r2SCAN+rVV10 gives Pd2Si (P63/mmc, no. 194) (remark: doubtful: it includes the strain energy of another functional's geometry) an E_f of -0.5 eV/atom. Experimentally, Pd2Si (P-62m) has a formation enthalpy of -240.2 kJ/mol.
PET-OMat-S (machine-learned potential) predicts that Ru3Ga2Sb2 (C2/m) has an E_f of -0.1 eV/atom.